Calculated properties

Task: estimate the r2SCAN result for an In atom (neighbours O at 2.03, 2.09, 2.21 and 2.22 Å; nearest metal In at 3.04 Å; 2.26 Å from the defect) at an O vacancy (charge +1; the missing O was bonded to 4 In; nearest metals In at 2.2 Å, In at 2.3 Å, In at 2.5 Å, In at 2.5 Å and Ga at 3.5 Å) in amorphous InGaZnO4 of low density (5.53 g/cm³) (remark: a learned potential made the glass; this form is never the stable one in HSE06).
Answer: s-projected atomic spin population (PAW sphere) 0.049 electrons, p-orbital spin population in the atom's PAW sphere 0.039 electrons and d-projected spin population within the atomic PAW sphere 0.010 electrons

Task: estimate the RPBE result for Ru (P6_3/mmc) (pulled along [2-1-10] under a steady isostatic pressure of 8 GPa, otherwise free to deform, stress and strain zeroed after pressurization) (remark: not checked against measurements).
Answer: theoretical tensile strength, taken at the first true-stress peak 30.4 GPa and nominal tensile strain at the stress maximum 12.5 %

Q: What does transition-state theory on rev-vdW-DF2//r²SCAN+rVV10 give for the reaction Et2S → C2H5S* + C2H5* (Et2S = diethyl sulfide) on pristine Mo(110) (A = 1.12 nm², P = 10 Pa) (remark: this method missed its lab check on sticking probabilities; with estimated vibrations)?
A: The log10 of the net rate per site in s⁻¹ at 150 °C, ignoring competing reactions is 4.3, the log10 of the net rate per site in s⁻¹ at 250 °C, ignoring competing reactions is 4.4, the log10 of the net rate per site in s⁻¹ at 350 °C, ignoring competing reactions is 4.3 and the log10 of the net rate per site in s⁻¹ at 450 °C, ignoring competing reactions is 4.3.

Q: What does r²SCAN ΔSCF give for germanium at an interstitial site in diamond cubic Si (charge 0, atom: Si with 6 Si at 2.32 to 2.95 Å and 1 Ge at 2.45 Å, part of the defect) (remark: such values missed their lab check; one k-point can split like atoms by about 0.3 eV; the frozen core may make Si's shifts 10 to 20% too large)?
A: The EB(Si 2p) − EB(Si 2p, perfect crystal) is -0.05 eV, the Si 2p initial-state CLS vs. defect-free bulk is 0.21 eV and the final-state contribution to the Si 2p core-level shift relative to the perfect crystal is -0.26 eV.

Task: estimate the r²SCAN+rVV10 result for a rearranged configuration of a-SiO2 with surface OH after HF adsorption at 0.7 molecules/nm² (simulation cell with a 1.45 nm² cross-section parallel to the surface) (remark: a rebuilt layer, which a real surface needn't reach; from a provisional projection; one patch of a glass that a learned potential made).
Answer: ⟨ICOHP⟩ of F–Si bonds, added F bound to 1 Si -8.88 eV and mean fluorine–silicon bond order (ICOBI) for added fluorine bound to 1 Si 0.66

Task: estimate the r2SCAN result for Al on Ta's site in amorphous Ru50Ta50 (mean over sites) (remark: not checked against measurements; a learned potential made the glass; only 2 sites gave a value; sites were chosen for an easy hop of the host's atom).
Answer: jump barrier into an adjacent tantalum vacancy 0.47 eV

Q: What does HSE06-D3(BJ)//r²SCAN+rVV10 give for the etch step SF6(g) → 3 F (each on 1 Hf) + SF3 (near the surface, with no covalent bond to it), where the SF3 is held as a cation (SF6 breaking its S-F bond) on clean m-HfO2(-111) (simulation cell with a 1.31 nm² cross-section parallel to the surface) (remark: not checked against measurements)?
A: The adsorption energy of the reactant in the initial state, negative when bound is -0.39 eV.

Q: What does rev-vdW-DF2 give for the elementary step SiH2N(C(CH3)(NCH(CH3)2))(CH(CH3)2)* → SiH2* + iPr-AMD* over Cu(111) (iPr-amd: N,N'-diisopropylacetamidinate) (remark: not checked against measurements)?
A: The reaction energy with each species adsorbed separately is 0.54 eV.

Task: estimate the r2SCAN result for an O atom (bonded to 3 In; 2.83 Å from the defect) at an O vacancy (charge +2; the missing O was bonded to 3 In; nearest metals In at 2.4 Å, In at 2.6 Å, In at 2.8 Å, In at 3.8 Å and In at 3.9 Å) in In2O3 in the amorphous phase (remark: not checked against measurements; a learned potential made the glass; without the cell's charged background, about 0.2 eV higher per unit of positive charge; with the core hole its sign may differ).
Answer: O 1s binding energy shift in the initial-state approximation, relative to the O mean in the pristine film 0.19 eV and initial-state O 1s core-level binding energy shift relative to the same atom in the defect-free structure 0.40 eV

Task: estimate the rev-vdW-DF2 result for single rhodium adatom on suspended monolayer NbS2 (1H polytype) without defects (remark: the same calculation in r2SCAN+rVV10 missed its lab check).
Answer: E_sheet + E_free atom − E_sheet+atom at the most stable site 5.47 eV, relative energy of the permeation transition state (reference: isolated atom) -2.79 eV, E_f at the lowest-energy site (μ_Rh = bulk Rh) 0.64 eV and energy relative to bulk Rh at the transition state for passing through 3.33 eV

Q: What does transition-state theory on r²SCAN+rVV10 give for the reaction O-H* + Ru(EtCp)2 → O-Ru(EtCp)* + EtCpH (Ru(EtCp)2 = bis(ethylcyclopentadienyl)ruthenium) at a full inhibitor layer of acetylacetone (enol) (bound by Hacac + OH* → C5H7O2* + H2O; 3.6 per nm²) on amorphous Al2O3 with 7.2 OH/nm² (A = 1.11 nm², P = 10 Pa) (remark: not checked against measurements; crowded by its periodic images; from a constrained structure, not a true saddle; one patch of a glass that a learned potential made; the final products' energy is unknown; the slab has a lower form; with estimated vibrations)?
A: The log10 of the net rate per site in s⁻¹ at 150 °C, ignoring competing reactions is -50.4, the log10 of the net rate per site in s⁻¹ at 250 °C, ignoring competing reactions is -41.2 and the log10 of the net rate per site in s⁻¹ at 350 °C, ignoring competing reactions is -35.0.

Q: What does HISS + transition-state theory with r²SCAN prefactors give for oxygen vacancy in amorphous Ga–Zn–O (Ga:Zn = 1:5) (N = 150 atoms, sample 1) (remark: a learned potential made the glass; not checked against measurements)?
A: The activation energy of the defect's diffusivity at charge +2, 100 to 400 °C is 1.50 eV and the log10 of the diffusion pre-exponential factor D0 in cm²/s, charge state +2, 100 to 400 °C is -1.6.

Q: What does PBEsol give for wurtzite Al0.67Sc0.33N with B on 2.08% of the cation sites (stress-free, one quasi-random Al31Sc16BN48 cell)?
A: The κ⊥ (static, perpendicular to c, fixed strain) is 10.13 and the low-frequency dielectric constant for E ∥ c, clamped cell is 14.80.

Q: What does ωB97M-V//PBE0-D3(BJ) give for gaseous Ir(C5Me5)(cod) (cod: 1,5-cyclooctadiene)?
A: The ground-state spin multiplicity (2S+1) is 1.

Task: estimate the B3LYP-D4/C-PCM result for the aqueous cleavage of the Si-N bond of Si(NH2)3-NHSiH3 (a cluster model of silicon nitride) by OH⁻ with N(CH3)4⁺ (3 further explicit waters, etchant at 1 mol/L, its parts already together, associative path) (remark: this method missed its lab check; ωB97M-V's Si-N barriers are far below those from measured etch rates).
Answer: ΔG at 25 °C from the lower to the upper of the two points defining the ωB97M-V barrier 75.1 kJ mol⁻¹

Q: What does RPBE on r²SCAN+rVV10 geometries give for Ga on free-standing graphene with a 21.8° tilt GB (5-7 defects) (remark: not checked against measurements)?
A: The permeation barrier across the sheet, referenced to the landing site is 7.06 eV.

Q: What does r²SCAN+rVV10 give for the etch step CCl4(g) → CCl3 (on 2 Ti) + Cl (on 1 Ti), where the CCl3 is held only through its Cl, with no bond from its C to the surface (CCl4 breaking its C-Cl bond) on bare TiN(100) (1.16 nm² cell) (remark: not checked against measurements; a far lower form of the product probably exists)?
A: The reaction energy from the separated reactants to the product is -2.96 eV.